{"compound": "O3 Sn2", "space_group": "R-3", "method": "LAK", "onset of strong absorption (10 per μm) [eV]": 3.267, "reflectance at 589 nm [%]": 14.45, "refractive index at 589 nm": 2.227, "extinction coefficient at 589 nm": 0.000, "refractive index at 193 nm": 1.616, "extinction coefficient at 193 nm": 0.772}